First-principles data

orthorhombic Sc-Mg-Ni-Al compound ScMgNiAl (space group Cmc2₁) | r²SCAN | cell volume per atom 17.1 Å3/atom